First-principles data

## In2Ga2Sn in C2/m
r2SCAN results
density: 6.71 g/cm³

## Mg2Ir2Zn in P4/mbm
r2SCAN results
mean Bader basin volume (Mg): 5.8 Å³
mean Bader basin volume (Ir): 27.9 Å³
mean Bader basin volume (Zn): 15.2 Å³